First-principles data

[MACE-MPA-0 (machine-learned potential)] CaNiPN (P4/nmm, #129): B0 = 115 GPa
[PBEsol] MgZn₈ (I4/mmm, #139): B0 = 78 GPa
[PBEsol] Ga₂Al₃P₃Sb₂ (Imm2, #44): B0 = 69 GPa
[PBEsol] Rb₂PdCuCl₆ (Fm-3m, #225): B0 = 47 GPa
[PET-OMat-S (machine-learned potential)] MnCrAlB2 (C2/m): B0 = 210 GPa
[MACE-MPA-0 (machine-learned potential)] VAu4 (I4/mmm): B0 = 131 GPa
[SevenNet-l3i5 (machine-learned potential)] ScTlSnBr₆ (P312, #149): B0 = 11 GPa
[PET-OMAD-S (machine-learned potential)] layered hexagonal MgMoN₂, at a pressure of 12 GPa: B0 = 306 GPa